[r²SCAN] 4H-SiC (P63mc, hexagonal), complex of an As-on-Si substitution and a Cl-on-C substitution, 4H, Q = +2, Si–C bonds of 1.89–1.90 Å (4 bonds) at the Si site and 1.89 Å (4 bonds) at the C site (remark: such values missed their lab check): initial-state C 1s binding-energy shift from the perfect crystal (one atom 4.1 Å from the defect's centre, the lower in value of 2 sorts there) = 0.41 eV, initial-state C 1s binding-energy shift from the perfect crystal (mean over 2 atoms 4.1 Å from the defect's centre, the higher in value of 2 sorts there) = 0.56 eV, initial-state C 1s binding-energy shift from the perfect crystal (one atom 4.3 Å from the defect's centre) = 0.94 eV